Mo$_2$GeSi$_3$ [Amm2], In$_\text{Si}$ center (next to 3 Ge, 5 Mo and 2 Si), 8.33% In doping by GGA-PBEsol => lattice constant a 4.581 Å, lattice constant b 4.583 Å, lattice constant c 8.030 Å, mean distance from the doped site to its 10 nearest neighbours 2.722 Å, change in volume per atom 2.733 %